Formula; Case; Method; Remark; Result
gallium vacancy near the interface of SiO₂ with the two polar faces of Al₀.₂₅Ga₀.₇₅N; d = 1.2 Å from interface 2 into Al₀.₂₅Ga₀.₇₅N, (000-1) N-face of Al₀.₂₅Ga₀.₇₅N abutting SiO₂, NN: 4 N; DFT-r2SCAN; "one site in one model; includes a wider rearrangement of the stack; not converged with the cell's size; the same calculation in HSE06 missed its lab check"; (+2/+1) charge transition level above the VBM of Al₀.₂₅Ga₀.₇₅N 1.35 eV
a Ga vacancy near the interface of Si3N4 on the polar faces of Al0.25Ga0.75N; 5.8 Å into the Al0.25Ga0.75N from interface 1, the metal face, (0001), of Al0.25Ga0.75N against Si3N4, at a site bonded to 4 N; DFT-r2SCAN; "one site in one model; the same calculation in HSE06 missed its lab check"; "(0/-1) charge transition level above the VBM of Al₀.₂₅Ga₀.₇₅N 1.13 eV; (-1/-2) charge transition level above the VBM of Al₀.₂₅Ga₀.₇₅N 1.48 eV; (-2/-3) charge transition level above the VBM of Al₀.₂₅Ga₀.₇₅N 1.96 eV"